{"formula": "MgLaYAl", "sg": "F-43m", "xc": "r2SCAN", "room-temperature resistivity [μΩ-cm]": 60.8}
{"formula": "TiCo5", "sg": "No. 65", "xc": "r2SCAN", "remark": "doubtful", "atomic volume [Å³ per atom]": 11.4}
{"formula": "Na2AgAuF8", "sg": "No. 69", "xc": "PBEsol", "bulk modulus B0 [GPa]": 33}
{"formula": "TiIrCu2", "sg": "No. 123", "xc": "PBEsol", "elastic Debye temperature θD [K]": 353.1}